Simulation summary

When Lu on Hf's site next to Ti on Hf's site in monoclinic HfO2 [P21/c] (charge +2, spin 3/2, about C1 symmetry, nucleus: O with 2 Hf at 2.12 to 2.23 Å and 1 Lu at 2.29 Å, 5.08 Å from the atom with the most spin) is calculated with r²SCAN on HSE06 geometries (remark: in a test radical the isotropic part was over 25% off the all-electron value), the isotropic ¹⁷O hyperfine constant A_iso is -26.5 MHz and the ¹⁷O dipolar hyperfine coupling T (A∥ = a_iso + 2T) is -32.8 MHz. We ran r²SCAN on HSE06 geometries on the Si-Ca pair (Si_Al–Ca_Al) in α-Al2O3 [R-3c] (charge +1, spin 1/2, about C1 symmetry, nucleus: O with 4 Al at 1.84 to 1.98 Å, 2.8 Å from the atom with the most spin) (remark: in a test radical the isotropic part was over 25% off the all-electron value) and found that its isotropic ¹⁷O hyperfine constant A_iso is -4.71 MHz and its ¹⁷O dipolar hyperfine coupling T (A∥ = a_iso + 2T) is -5.23 MHz.